Computed values

Crystal  Space group  Case  Theory  Result
sodium lutetium sulfide  No. 166  (0001) slab  r2SCAN+rVV10  semi-local DFT ionization potential (IP) 3.09 eV; semilocal EA 0.49 eV
HfTaAlC  P63mc  (20-21) surface  DFT (r2SCAN)  surface formation energy 2.24 J m⁻²